DFT results

- Ti5In2Bi (I4/mmm), (100) surface, 6.3 Å film: r2SCAN+rVV10 density of states within about 0.2 eV of the Fermi energy 1.174 states/eV per atom
- Zr4VN4 (I4/m), (110) surface, 9.8 Å film: r2SCAN+rVV10 density of states within about 0.2 eV of the Fermi energy 0.410 states/eV per atom
- monoclinic Ca2Pd2Ga(100) surface (C2/c, No. 15), 9.5 Å film: rev-vdW-DF2 density of states within about 0.2 eV of the Fermi energy 0.492 states/eV per atom
- tetragonal MoCoNi2Si5 (I-4m2, No. 119): PBEsol density of states within about 0.2 eV of the Fermi energy 0.419 states/eV per atom, polycrystalline shear modulus in the Voigt-Reuss-Hill approximation 74.24 GPa, VRH-averaged elastic modulus E 196.9 GPa, elastic stiffness coefficient c11 316.9 GPa, elastic stiffness coefficient c12 112.7 GPa, elastic stiffness coefficient c13 138.6 GPa
- PdPb2 (I4/mcm), (100) surface, 17.2 Å film: rev-vdW-DF2 density of states within about 0.2 eV of the Fermi energy 0.518 states/eV per atom
- rhombohedral Ti3NiS6(11-20) surface (R-3, No. 148), 8.6 Å film: r2SCAN+rVV10 density of states within about 0.2 eV of the Fermi energy 0.378 states/eV per atom
- orthorhombic CaAgGe2(010) surface (Pnma, No. 62), 10.8 Å film: LDA density of states within about 0.2 eV of the Fermi energy 0.383 states/eV per atom
- rhombohedral Sc4AgCu2Ga(10-10) surface (R-3m, No. 166), 5.4 Å film: PBEsol density of states within about 0.2 eV of the Fermi energy 0.897 states/eV per atom
- monoclinic Ta3TiC3Si (Cm, No. 8): HSE06 density of states within about 0.2 eV of the Fermi energy 0.275 states/eV per atom
- TaRh3, (111) surface slab, about 11 Å thick, with Pd for the outermost Rh: r2SCAN density of states within about 0.2 eV of the Fermi energy 0.726 states/eV per atom
- cubic HfAuCuZn(110) surface (F-43m, No. 216), 8.9 Å film: LDA density of states within about 0.2 eV of the Fermi energy 0.548 states/eV per atom
- hexagonal La2PdCuGe2(11-20) surface (P-6m2, No. 187), 8.6 Å film: optB88-vdW density of states within about 0.2 eV of the Fermi energy 0.849 states/eV per atom
- cubic YPo(001) surface (Fm-3m, No. 225), 9.4 Å film: LDA density of states within about 0.2 eV of the Fermi energy 0.616 states/eV per atom
- Zr5RhZn4 (P4/mmm), (110) surface, 9.4 Å film: BEEF-vdW density of states within about 0.2 eV of the Fermi energy 0.991 states/eV per atom
- tetragonal CaNi2Ga2(100) surface (P4/nmm, No. 129), 8.2 Å film: mBEEF density of states within about 0.2 eV of the Fermi energy 0.550 states/eV per atom
- tetragonal Pu2Pd2In(100) surface (P4/mbm, No. 127), 11.1 Å film: PBEsol+SOC (remark: not the ground state) density of states within about 0.2 eV of the Fermi energy 2.965 states/eV per atom, maximum site-projected spin moment 5.045 μB, maximum on-site orbital magnetic moment (absolute value) 2.745 μB
- trigonal CaScPt2Ga2(11-20) surface (P-3m1, No. 164), 4.4 Å film: HSE12s density of states within about 0.2 eV of the Fermi energy 0.633 states/eV per atom
- tetragonal CoPt(110) surface (P4/nmm, No. 129), 7.6 Å film: HSE06 (remark: doubtful: the cells may be in different spin or electronic states, so their differences needn't come from the stated change) density of states within about 0.2 eV of the Fermi energy 0.347 states/eV per atom, spin polarization around the Fermi energy -13.81 %, maximum site-projected spin moment 2.345 μB
- BaPt2GeBi (P21/m), (100) surface, 9.5 Å film: HISS density of states within about 0.2 eV of the Fermi energy 0.383 states/eV per atom
- tetragonal MgCu2Zn4 (I4/mmm, No. 139): HSE12s density of states within about 0.2 eV of the Fermi energy 0.264 states/eV per atom
- tetragonal CaFeNiAs2 (I-4m2, No. 119): OFR2 (remark: not the ground state) density of states within about 0.2 eV of the Fermi energy 0.557 states/eV per atom, spin polarization around the Fermi energy -2.03 %, maximum site-projected spin moment 1.996 μB
- TiCo2Si, (110) surface slab, about 8 Å thick, with Fe for the outermost Co: PBEsol (remark: doubtful) density of states within about 0.2 eV of the Fermi energy 0.769 states/eV per atom
- Ga5Al7 (C2/m), (100) surface, 19.7 Å film: OFR2 (remark: doubtful) density of states within about 0.2 eV of the Fermi energy 0.388 states/eV per atom
- rhombohedral Sc2Au4ZnGa(11-20) surface (R-3m, No. 166), 6.9 Å film: PBEsol (remark: doubtful) density of states within about 0.2 eV of the Fermi energy 0.484 states/eV per atom